Simulation summary

V5NiPt4 (space group P4/mmm) by r2SCAN meta-GGA => shear modulus μ 123 GPa, Young's modulus 309 GPa, lateral contraction ratio ν 0.26, crystallographic density Dx 13.2 g/cc, bulk modulus −V(∂P/∂V) 213 GPa, universal anisotropy index A^U 0.94
HfRhIr2 (space group P4/mmm) by r2SCAN meta-GGA => shear modulus μ 154 GPa, Young's modulus 391 GPa, lateral contraction ratio ν 0.27, crystallographic density Dx 18.2 g/cc, bulk modulus −V(∂P/∂V) 280 GPa, universal anisotropy index A^U 0.56
Mg2Al3CrS8 (space group R-3m) by r2SCAN meta-GGA => shear modulus μ 39.3 GPa, Young's modulus 103 GPa, lateral contraction ratio ν 0.30, crystallographic density Dx 2.76 g/cc, bulk modulus −V(∂P/∂V) 87.5 GPa, universal anisotropy index A^U 1.2
CuZrTiSe4 (space group Imma) by r2SCAN meta-GGA => shear modulus μ 29.7 GPa, Young's modulus 78.7 GPa, lateral contraction ratio ν 0.32, crystallographic density Dx 5.55 g/cc, bulk modulus −V(∂P/∂V) 74.2 GPa, universal anisotropy index A^U 0.11
Y4SiN3 (space group P63/mmc) by r2SCAN meta-GGA => shear modulus μ 93.0 GPa, Young's modulus 227 GPa, lateral contraction ratio ν 0.22, crystallographic density Dx 5.27 g/cc, bulk modulus −V(∂P/∂V) 135 GPa, universal anisotropy index A^U 0.01
MgAgSn (space group F-43m) by r2SCAN meta-GGA => shear modulus μ 25.0 GPa, Young's modulus 66.4 GPa, lateral contraction ratio ν 0.33, crystallographic density Dx 6.13 g/cc, bulk modulus −V(∂P/∂V) 64.5 GPa, universal anisotropy index A^U 0.30
AgIrTeO6 (space group P-31c) by r2SCAN meta-GGA => shear modulus μ 30.4 GPa, Young's modulus 81.7 GPa, lateral contraction ratio ν 0.34, crystallographic density Dx 7.50 g/cc, bulk modulus −V(∂P/∂V) 64.6 GPa, universal anisotropy index A^U 4.2
NbRu (space group P4/mmm) by r2SCAN meta-GGA => shear modulus μ 58.3 GPa, Young's modulus 162 GPa, lateral contraction ratio ν 0.39, crystallographic density Dx 10.2 g/cc, bulk modulus −V(∂P/∂V) 249 GPa, universal anisotropy index A^U 0.13
Ti4GeC2As (space group P-6m2) by r2SCAN meta-GGA => shear modulus μ 114 GPa, Young's modulus 280 GPa, lateral contraction ratio ν 0.23, crystallographic density Dx 5.66 g/cc, bulk modulus −V(∂P/∂V) 171 GPa, universal anisotropy index A^U 0.12
Pt2HfSi (space group Cmcm) by r2SCAN meta-GGA => shear modulus μ 88.3 GPa, Young's modulus 234 GPa, lateral contraction ratio ν 0.33, crystallographic density Dx 15.6 g/cc, bulk modulus −V(∂P/∂V) 222 GPa, universal anisotropy index A^U 0.28
ScNiPdSi3 (space group I4/mmm) by r2SCAN meta-GGA => shear modulus μ 81.6 GPa, Young's modulus 207 GPa, lateral contraction ratio ν 0.27, crystallographic density Dx 5.45 g/cc, bulk modulus −V(∂P/∂V) 147 GPa, universal anisotropy index A^U 0.10
MgCu4P2 (space group R-3m) by r2SCAN meta-GGA => shear modulus μ 18.5 GPa, Young's modulus 52.4 GPa, lateral contraction ratio ν 0.42, crystallographic density Dx 5.91 g/cc, bulk modulus −V(∂P/∂V) 102 GPa, universal anisotropy index A^U 8.5
PdZnIn (space group I4/mmm) by r2SCAN meta-GGA => shear modulus μ 26.6 GPa, Young's modulus 73.3 GPa, lateral contraction ratio ν 0.38, crystallographic density Dx 9.05 g/cc, bulk modulus −V(∂P/∂V) 94.2 GPa, universal anisotropy index A^U 1.0
C14H11ClN2O (space group P-1) by r2SCAN+rVV10 => shear modulus μ 6.6 GPa, Young's modulus 17.1 GPa, lateral contraction ratio ν 0.29, crystallographic density Dx 1.51 g/cc, bulk modulus −V(∂P/∂V) 12.6 GPa, universal anisotropy index A^U 1.5
Sc3Al4Si2 (space group P-62m) by r2SCAN meta-GGA => shear modulus μ 58.2 GPa, Young's modulus 146 GPa, lateral contraction ratio ν 0.25, crystallographic density Dx 3.15 g/cc, bulk modulus −V(∂P/∂V) 97.3 GPa, universal anisotropy index A^U 0.23
Mg2RhGe2 (space group C2/m) by r2SCAN meta-GGA => shear modulus μ 31.9 GPa, Young's modulus 85.5 GPa, lateral contraction ratio ν 0.34, crystallographic density Dx 5.55 g/cc, bulk modulus −V(∂P/∂V) 88.6 GPa, universal anisotropy index A^U 0.95
Ba3Ga2SnO8 (space group P-3m1) by r2SCAN meta-GGA => shear modulus μ 56.0 GPa, Young's modulus 143 GPa, lateral contraction ratio ν 0.27, crystallographic density Dx 6.13 g/cc, bulk modulus −V(∂P/∂V) 105 GPa, universal anisotropy index A^U 0.60
Ca4PdZn (space group P4/mmm) by r2SCAN meta-GGA => shear modulus μ 16.8 GPa, Young's modulus 42.4 GPa, lateral contraction ratio ν 0.26, crystallographic density Dx 3.15 g/cc, bulk modulus −V(∂P/∂V) 29.0 GPa, universal anisotropy index A^U 0.24
CrP2O8 (space group C2/c) by r2SCAN meta-GGA => shear modulus μ 37.4 GPa, Young's modulus 84.3 GPa, lateral contraction ratio ν 0.13, crystallographic density Dx 2.85 g/cc, bulk modulus −V(∂P/∂V) 30.7 GPa, universal anisotropy index A^U 2.7
Au2GeTe2 (space group P21/c) by r2SCAN+rVV10 => shear modulus μ 7.1 GPa, Young's modulus 19.7 GPa, lateral contraction ratio ν 0.39, crystallographic density Dx 8.36 g/cc, bulk modulus −V(∂P/∂V) 26.5 GPa, universal anisotropy index A^U 4.5
BaNi2V2O8 (space group R-3) by r2SCAN+U => shear modulus μ 45.3 GPa, Young's modulus 113 GPa, lateral contraction ratio ν 0.25, crystallographic density Dx 4.88 g/cc, bulk modulus −V(∂P/∂V) 64.6 GPa, universal anisotropy index A^U 1.1
Fe2IrGa (space group P4/mmm) by r2SCAN meta-GGA => shear modulus μ 79.4 GPa, Young's modulus 211 GPa, lateral contraction ratio ν 0.33, crystallographic density Dx 11.8 g/cc, bulk modulus −V(∂P/∂V) 205 GPa, universal anisotropy index A^U 1.1
Ba2Ga3Ge5 (space group P-4m2) by r2SCAN meta-GGA => shear modulus μ 26.4 GPa, Young's modulus 68.1 GPa, lateral contraction ratio ν 0.29, crystallographic density Dx 6.07 g/cc, bulk modulus −V(∂P/∂V) 54.4 GPa, universal anisotropy index A^U 0.65
MgTi2Ir2 (space group P4/mbm) by r2SCAN meta-GGA => shear modulus μ 56.0 GPa, Young's modulus 152 GPa, lateral contraction ratio ν 0.36, crystallographic density Dx 10.2 g/cc, bulk modulus −V(∂P/∂V) 175 GPa, universal anisotropy index A^U 1.0